Computed values

Compound	Symmetry	System	Method	Remark	Result
InSb	F-43m	slip by 1/2[1-10] on (111), in the glide set	HSE06 on r2SCAN geometries	not checked against measurements; the cell has little or no gap	γ_usf, relaxed parallel as well as perpendicular to the slip plane 928 mJ/m²
SeZn	F4̄3m	1/2[11̄0](111) slip, slip between the widely spaced atomic planes (shuffle)	PBEsol on r2SCAN geometries	not checked against measurements	γ_usf, relaxed parallel as well as perpendicular to the slip plane 707 mJ/m²
Zr	P63/mmc	slip by 1/3[-12-10] on (10-10), under 2% tensile biaxial strain in the plane	LDA on r2SCAN geometries	not checked against measurements	γ_usf, relaxed parallel as well as perpendicular to the slip plane 285 mJ/m²
CSi	F4̄3m	1/2[11̄0](110) slip	LDA on r2SCAN geometries	not checked against measurements	unstable stacking fault energy γ_usf with relaxation only normal to the slip plane 5039 mJ/m²
GaP	P6₃mc	1/3[1̄21̄0](101̄0) slip, short-spacing cut, adjacent atomic layers separated by 1.11 Å	LDA on r2SCAN geometries	not checked against measurements	γ_usf, relaxed parallel as well as perpendicular to the slip plane 1864 mJ/m²
TeZn	F4̄3m	1/6[112̄](111) slip, slip between the closely spaced atomic planes (glide set)	LDA on r2SCAN geometries	not checked against measurements	unstable stacking fault energy γ_usf with relaxation only normal to the slip plane 720 mJ/m²; γ-surface energy at the full slip vector, atoms relaxed only perpendicular to the slip plane 26.6 mJ/m²
NiSi2	Fm-3m	slip by [100] on (001), between atomic planes 1.39 Å apart, under 3% tensile strain along the plane's normal, counting the work against that constant stress	PBEsol on r2SCAN geometries	not checked against measurements	γ_usf, relaxed parallel as well as perpendicular to the slip plane 1405 mJ/m²
BAs	F-43m	slip by 1/6[11-2] on (111), in the glide set, under 2% tensile biaxial strain in the plane	HSE06 on r2SCAN geometries	not checked against measurements	unstable stacking fault energy γ_usf with relaxation only normal to the slip plane 2399 mJ/m²; γ-surface energy at the full slip vector, atoms relaxed only perpendicular to the slip plane 93.5 mJ/m²
CdS	P6₃mc	slip on (101̄0) with slip vector [0001], cut between adjacent atomic planes with a spacing of 2.40 Å	DFT-r2SCAN	not checked against measurements; a relaxation didn't converge; the crystal came apart on this path, so it's no barrier to slip	unstable stacking fault energy γ_usf with relaxation only normal to the slip plane 1200 mJ/m²; normalised shear displacement at the peak of the γ-line, out-of-plane relaxation only 0.5; peak restoring shear stress from the GSFE curve, normal-only relaxation 8.29 GPa
GaSb	F-43m	slip by 1/6[11-2] on (111), in the glide set, with 10×10²⁰ free holes per cm³	DFT-r2SCAN	not checked against measurements	unstable stacking fault energy γ_usf with relaxation only normal to the slip plane 882 mJ/m²; normalised shear displacement at the peak of the γ-line, out-of-plane relaxation only 0.5; peak restoring shear stress from the GSFE curve, normal-only relaxation 11.60 GPa; γ-surface energy at the full slip vector, atoms relaxed only perpendicular to the slip plane 43.4 mJ/m²
Si	Fd3̄m	1/6[112̄](111) slip, slip between the narrowly spaced planes (glide set), 10×10²⁰ conduction electrons per cubic centimetre	LDA on r2SCAN geometries	not checked against measurements	unstable stacking fault energy γ_usf with relaxation only normal to the slip plane 1808 mJ/m²; γ-surface energy at the full slip vector, atoms relaxed only perpendicular to the slip plane 48.4 mJ/m²
Pd	Fm3̄m	1/2[11̄0](110) slip	PBEsol on r2SCAN geometries	not checked against measurements	unstable stacking fault energy γ_usf with relaxation only normal to the slip plane 732 mJ/m²